Computed values

r2SCAN meta-GGA predicts that GdSi3 (Pm-3m, no. 221) has a modulus of elasticity in shear of 47 GPa and an E of 119 GPa.